Simulation summary

According to WC, Fe3Co2Ni (space group P2/m) has a net spin moment of 1.98 μB/atom.

According to PBEsol, MnFeGaBi (space group Pmn21) has a net spin moment of 1.18 μB/atom.

According to MS2, tetragonal Mn2CuAuIn8 (space group No. 89) (remark: not the ground state) has a net spin moment of 0.61 μB/atom.

According to PW91, the (10-10) surface of TiCrSb2 (space group P-3m1) (7.0 Å film) has a net spin moment of 0.74 μB/atom.

At the LDA level, a (001) film of MnB (about 8 Å thick) shows a net spin moment of 0.72 μB/atom.

According to PBEsol, a (101) film of Ni2TlS2 (about 7 Å thick, with O for the outermost S) has a net spin moment of 0.11 μB/atom.

According to PBE, tetragonal FePt4Co3 (space group No. 115) has a net spin moment of 1.17 μB/atom.

According to r2SCAN, a 2D sheet of monoclinic CrPS4 (chromium thiophosphate) (space group No. 12) (1 monolayer) has a net spin moment of 0.50 μB/atom.

According to PBE, the (111) surface of Ni (space group Fm-3m) (10.2 Å film) has a net spin moment of 0.65 μB/atom.

At the HSE06 level, monoclinic HfTiNbVO8 (space group No. 8) shows a net spin moment of 0.17 μB/atom.

At the PBEsol level, the α-cobalt (10-10) surface (8.6 Å thick) shows a net spin moment of 1.68 μB/atom.

According to PBE, the (110) surface of Heusler Ni2MnSn (space group Fm-3m) (4.3 Å film) has a net spin moment of 1.17 μB/atom.